DFT results

Al3BP3As in No. 25 | DFT (r2SCAN) | formation energy per atom: -0.45 eV atom⁻¹
Ca3Sn2PbHg3O6Cl6 in No. 8 | DFT (PBEsol) | formation energy per atom: -1.58 eV atom⁻¹
Ag2In4BiSbTe4 in C222 | PET-OMat-S (machine-learned potential) | formation energy per atom: -0.20 eV atom⁻¹
Lu2Si2O7 in No. 96 | DFT (PBEsol) | formation energy per atom: -3.27 eV atom⁻¹
ZrGe2N4 in No. 9 | SevenNet-0 (machine-learned potential) | formation energy per atom: -0.45 eV atom⁻¹
BaMgS2 in Pnma | r2SCAN+rVV10 | formation energy per atom: -2.11 eV atom⁻¹
Li2ScSbS4 in No. 10 | BLYP | formation energy per atom: -1.32 eV atom⁻¹
Ta2MoN3 in Pmc21 | WC (remark: doubtful: it includes the strain energy of another functional's geometry) | formation energy per atom: -1.18 eV atom⁻¹